Relaxed structures from a DFT study of these cases:
- bulk wurtzite Ga0.67Sc0.33N; ordered alloy with zigzag chains of the rarer cation, stress-free
- bulk bcc W; stress-free
- a shorted capacitor of wurtzite Ga0.67Sc0.33N (0001) between W(110) electrodes; 8 cation planes thick, ordered alloy with zigzag chains of the rarer cation, bcc W strained to fit the film, single domain

They can include metastable forms, forms that only their symmetry keeps from distorting, and reference structures, such as a clean host or a free molecule. Many lattices were held, and may come from another functional. Learned potentials proposed many of the starting structures, and made any amorphous part.

A periodic stack of film and electrode (48 Ga, 72 N, 24 Sc and 60 W atoms), relaxed in r2SCAN+rVV10 with its third lattice vector free:
204
Lattice="5.7246 0 0 -2.8623 14.8743 0 0.6722 -2.1264 32.0857" pbc="T T T"
Ga 2.833 1.688 0.048
Ga -0.095 3.347 0.048
Ga 0.128 6.647 0.081
N 2.922 11.634 1.741
N 2.975 8.219 1.823
N 0.062 13.028 1.796
N 2.952 1.811 1.939
N 0.103 3.174 1.945
N 0.088 6.734 1.996
N 5.629 -0.015 2.078
N 2.765 4.963 2.101
N -0.077 9.932 2.059
Sc 1.982 -0.033 2.391
Sc -0.904 4.967 2.489
Ga 1.948 6.69 2.545
Sc 1.956 9.913 2.495
Ga 1.885 13.145 2.478
Ga 4.78 1.679 2.602
Ga 1.911 3.294 2.632
Ga -0.948 8.258 2.569
Ga -0.99 11.598 2.554
N 1.817 13.084 4.425
N 2.015 -0.005 4.521
N 4.705 1.749 4.521
N 1.841 3.197 4.545
N 1.856 6.744 4.49
N -1.028 8.177 4.504
N -1.061 11.681 4.471
N -0.855 4.96 4.612
N 1.993 9.914 4.596
Sc 5.69 -0.029 5.015
Ga 2.863 1.66 5.147
Sc 2.817 4.974 5.073
Ga 0.015 6.652 5.127
Sc -0.056 9.929 5.08
Ga 2.84 11.597 5.138
Ga -0.005 13.196 5.106
Ga 0.002 3.274 5.163
Ga 2.87 8.245 5.163
N 0.061 13.124 7.047
N 5.639 -0.008 7.143
N 2.923 1.734 7.086
N 0.063 3.199 7.094
N 0.075 6.722 7.07
N 2.933 8.172 7.098
N 2.92 11.669 7.07
N 2.773 4.96 7.186
N -0.087 9.92 7.189
Sc 1.945 -0.008 7.686
Ga 4.766 1.669 7.719
Ga 1.904 3.273 7.723
Sc 4.823 4.964 7.66
Ga 1.903 6.642 7.729
Ga -0.953 8.232 7.736
Sc 1.953 9.917 7.694
Ga -0.963 11.603 7.711
Ga 1.896 13.198 7.706
N 1.826 13.126 9.648
N 4.701 1.752 9.67
N 1.837 3.21 9.667
N 1.836 6.708 9.672
N -1.022 8.158 9.683
N -1.033 11.67 9.652
N 1.979 0.003 9.793
N -0.863 4.962 9.754
N 1.983 9.912 9.801
Sc 5.66 -0.001 10.279
Ga 2.86 1.694 10.315
Ga -0.001 3.291 10.318
Sc 2.827 4.959 10.263
Ga 0.004 6.626 10.333
Ga 2.86 8.223 10.327
Sc -0.063 9.918 10.281
Ga 2.856 11.606 10.305
Ga -0.007 13.189 10.307
N 2.926 11.674 12.241
N 0.066 13.117 12.244
N 2.925 1.769 12.26
N 0.064 3.245 12.268
N 0.069 6.674 12.282
N 2.928 8.149 12.271
N 5.635 0.004 12.382
N 2.805 4.961 12.361
N -0.089 9.912 12.392
Sc 1.964 0.003 12.845
Ga 4.77 1.704 12.888
Ga 1.91 3.304 12.911
Ga 1.916 6.615 12.931
Ga -0.953 8.212 12.904
Sc 1.967 9.914 12.854
Ga -0.972 11.608 12.902
Ga 1.896 13.184 12.902
Sc 4.801 4.96 12.974
N 4.716 1.766 14.818
N -1.01 8.145 14.838
N -1.049 11.687 14.839
N 1.824 13.108 14.836
N 1.852 3.263 14.858
N 1.862 6.661 14.878
N 2.003 0.009 14.95
N 2.007 9.907 14.963
N 4.807 4.968 15.138
Sc 5.67 -0.008 15.409
Sc -0.062 9.926 15.401
Ga 2.881 1.709 15.455
Ga 0.014 3.246 15.53
Ga 2.884 8.217 15.489
Ga 2.853 11.608 15.52
Ga -0.001 13.182 15.492
Ga 0.029 6.676 15.55
Sc 2.778 4.957 15.669
N 2.985 1.77 17.367
N 2.975 8.17 17.412
N 0.065 13.115 17.439
N 5.676 -0.03 17.494
N 0.119 3.152 17.457
N 0.151 6.772 17.492
N -0.114 9.938 17.467
N 2.904 11.684 17.473
N 2.832 4.969 17.886
Sc 2.005 0.029 17.965
Sc -0.769 4.956 18.025
Sc 1.928 9.904 18.03
Ga 4.791 1.597 18.172
Ga 1.933 3.19 18.216
Ga -0.934 8.295 18.184
Ga -0.98 11.585 18.161
Ga 1.886 13.238 18.188
Ga 1.973 6.735 18.263
W 2.781 4.943 20.372
W -0.961 9.93 20.578
W 0.014 12.446 20.629
W 0.898 0.059 20.735
W 3.814 0.079 20.689
W 4.736 2.536 20.709
W 0.848 7.482 20.682
W 3.713 7.508 20.664
W 2.878 12.352 20.671
W 1.846 2.503 20.759
W -0.097 4.976 20.806
W 1.873 9.925 20.832
W 1.893 -1.214 22.837
W 4.749 -1.216 22.848
W 1.849 6.23 22.838
W 4.662 6.229 22.844
W -0.025 1.262 22.887
W 2.851 1.263 22.867
W 0.918 3.761 22.87
W 3.747 3.766 22.874
W -0.078 8.712 22.869
W 2.813 8.692 22.865
W -1.924 11.189 22.858
W 0.901 11.196 22.862
W 0.942 0.015 25.077
W 3.814 0.013 25.055
W 1.881 2.507 25.08
W 4.746 2.515 25.083
W -0.068 5.003 25.082
W 2.788 4.989 25.073
W 0.881 7.47 25.084
W 3.733 7.484 25.079
W -1.01 9.943 25.077
W 1.845 9.946 25.11
W -0.031 12.42 25.085
W 2.843 12.41 25.069
W 1.904 -1.222 27.309
W 4.742 -1.22 27.279
W 0.031 1.237 27.293
W 2.878 1.248 27.259
W 3.793 3.743 27.279
W 0.922 3.764 27.305
W 1.82 6.253 27.308
W 4.64 6.266 27.274
W -0.086 8.727 27.339
W 2.774 8.72 27.347
W 0.889 11.186 27.3
W 3.77 11.171 27.321
W 2.196 2.219 29.441
W 2.842 12.341 29.37
W 4.021 0.044 29.526
W 4.929 2.557 29.454
N 0.994 3.751 29.457
W 2.797 4.945 29.529
W -0.343 5.212 29.452
W 0.85 7.419 29.461
W 0.91 -0.069 29.556
W -0.832 9.972 29.6
W 1.792 9.958 29.604
W -0.094 12.498 29.563
W 3.572 7.578 29.674
N 2.043 8.315 30.969
N 2.314 0.898 31.138
N 5.303 -0.249 31.333
N 0.016 6.09 31.347
N 2.49 11.178 31.252
N 2.622 4.563 31.587
N 2.689 -2.094 31.76
N -0.253 2.887 31.752
Ga 3.735 6.123 31.917
Ga 3.57 9.56 31.861
Ga 0.588 11.029 31.911
Sc 6.359 -2.029 32.023
Sc 3.443 2.755 32.026
Sc 0.295 8.054 32.064
